Computed values

Task: estimate the ωB97M-V//r2SCAN+rVV10 result for the ligand transfer O* + SO2Cl2 → O-SO2Cl* + Cl*, which hands Cl to a top Sc atom (originally bonded to 5 O) on bare bixbyite-type Sc2O3(111) (lateral cell area of 1.67 nm²) (remark: not checked against measurements; the ligand ends on another atom).
Answer: reaction energy relative to the separated reactants -3.40 eV and ΔE (separated reactants → product, best site) -3.78 eV

Q: What does r2SCAN+rVV10//rev-vdW-DF2 give for Cl atom transfer from adsorbed CH3Cl to the Al-terminated NiAl(100) surface, leaving CH3* (remark: not checked against measurements)?
A: The ΔEr (each adsorbed species calculated separately) is -2.84 eV.

Q: What does r2SCAN+rVV10//rev-vdW-DF2 give for H2O* → OH* + H* on Al/Cu-terminated θ-CuAl2(101) (remark: not checked against measurements)?
A: The ΔEr (each adsorbed species calculated separately) is -1.12 eV.

Task: estimate the RPBE//r2SCAN+rVV10 result for the etch step H(g) → H (on its neighbour Ge), with the surface's Ge-Ge parted (the first reaction of H• near the Ge-Ge chain bond of (*Ge)(*GeF)2GeF) on Ge(110), with one F on each top Ge atom (1.36 nm² cell) (remark: not checked against measurements).
Answer: reaction energy relative to the separated reactants -1.29 eV

Q: What does PBE0-D3(BJ) on r2SCAN+rVV10 geometries give for the reaction Si-O + NH3 → Si-NH2 + H-O of one molecule with one Si-O bond in BSG oxide with a 4:15 B-to-Si atomic ratio (simulation cell Si30B8O72) (at one 1.63 Å bond picked for a low transition state and for a low product, with the attacked Si bonded to 4 O, and the leaving O to 1 B and 1 Si at an angle of 137° to the bond) (remark: the same calculation in r2SCAN+rVV10 missed its lab check on reaction energies; the glass is a bond-switching model)?
A: The reaction energy relative to the gas-phase molecule and the pristine glass (negative = exothermic) is -0.35 eV.

Q: What does RPBE//rev-vdW-DF2 give for the surface reaction CH3CH2I* → C2H5* + I* over Rh(111) at a Me-amd coverage of 2.5 per nm² (1.57 nm² cell, Me-amd: N,N'-dimethylacetamidinate) (remark: not checked against measurements)?
A: The ΔEr (each adsorbed species calculated separately) is -1.19 eV.

Q: What does optB88-vdW//rev-vdW-DF2 give for the reaction Al(dmap)(CH3)* → Al(dmap)* + CH3* on Al-terminated Ni2Al3(10-11) (dmap: 1-dimethylamino-2-propoxide) (remark: this method puts whole depositions too far uphill)?
A: The ΔEr (each adsorbed species calculated separately) is -0.01 eV.

Q: What does r2SCAN+rVV10//rev-vdW-DF2 give for the elementary step CH3OH* → CH3O* + H* on Cl-covered Mo(321) with 7.2 preadsorbed Cl atoms per nm² (simulation cell of 1.11 nm² in the surface plane) (remark: not checked against measurements)?
A: The ΔEr (each adsorbed species calculated separately) is -1.33 eV.

Q: What does HSE06-D3(BJ)//r2SCAN+rVV10 give for the etch step F2(g) → F (on a further Si) + F (on the site's own Ge), with the surface's Si-Ge and Ge-Si parted, and Si-Ge formed (the first reaction of F2 near the Ge-Ge back bond of (*Ge)(*Si)(*SiH)GeH) on (2×1)-reconstructed Si0.5Ge0.5(100) surface with each dimer atom terminated by one hydrogen atom (at a site with one Ge that starts bonded to H at 1.54, Si at 2.40, Si at 2.46 and Ge at 2.44 Å, 1.22 nm² cell) (remark: not checked against measurements; one random arrangement of the alloy)?
A: The product energy relative to the separated reactants is -5.57 eV.

Task: estimate the optB88-vdW//rev-vdW-DF2 result for conversion of the ring species cyclo[C(CH2CH2)CHCHCHCH]* to cyclo[C(CHCH2)CHCHCHCH]* with release of H* onto Al/Ru-terminated RuAl(110) (remark: not checked against measurements).
Answer: ΔEr (each adsorbed species calculated separately) -0.59 eV

Task: estimate the r2SCAN+rVV10//rev-vdW-DF2 result for the surface reaction CH3C_ads → CH3_ads + C_ads at the Co/Si-terminated (110) surface of CoSi2 (remark: not checked against measurements).
Answer: ΔEr (each adsorbed species calculated separately) 0.72 eV

Task: estimate the RPBE//rev-vdW-DF2 result for the reaction SiH3N(CH3)2* → SiH2N(CH3)2* + H* on Mo/Si-terminated tetragonal MoSi2(110) (remark: not checked against measurements).
Answer: ΔEr (each adsorbed species calculated separately) -0.03 eV

Q: What does rev-vdW-DF2//r2SCAN+rVV10 give for the reaction Mg-O-H* + SiH3(NiPr2) → Mg-O-SiH3* + HNiPr2 (next cycle's ligand exchange; following O-H* + MgCp2 → O-Mg(C5H5)* + CpH and then O-Mg(C5H5)* + H2O → O-Mg(OH)* + CpH; the grafted Mg is bonded to two O and one OH of the surface) on α-cristobalite SiO2(101) surface with 4.9 single silanol groups/nm² (periodic cell with a 1.63 nm² cross section) (remark: not checked against measurements; the reference surface relaxed to a lower form; the starting fragment isn't quite the equation's; the surface rearranged as it relaxed)?
A: The ΔE_rxn (separated reactants → separated products) is -0.58 eV.

Task: estimate the rev-vdW-DF2//r2SCAN+rVV10 result for the reaction NH3(g) → NH2* + H* (dissociative adsorption) at the two atoms of one dimer (bare As and bare As) on clean GaAs(001)-c(4×4)β (the dimer is the middle one of its block, 1.28 nm² cell) (remark: not checked against measurements; other bonds change too).
Answer: reaction energy from separated reactants to product 1.53 eV

Task: estimate the RPBE//rev-vdW-DF2 result for the elementary step *SiH2CH2CHCH2 → *SiHCH2CHCH2 + *H on the Ni/Si-terminated (010) facet of NiSi in the cell setting with b < a < c (remark: not checked against measurements).
Answer: ΔEr (each adsorbed species calculated separately) -0.21 eV

Q: What does rev-vdW-DF2 on r2SCAN+rVV10 geometries give for the reaction C=C + HCl → C(Cl)-CH of one molecule with one C=C bond in hydrogenated amorphous carbon (a-C:H, 36 at.% H, C96H54 cell) (at one 1.37 Å bond picked for a low product, with the attacked C bonded to 1 H and 2 C, and the double bond's other C to 3 C at angles of 108° and 127° to the bond) (remark: the same calculation in r2SCAN+rVV10 missed its lab check on reaction energies; the glass is a bond-switching model)?
A: The reaction energy relative to the gas-phase molecule and the pristine glass (negative = exothermic) is -1.54 eV.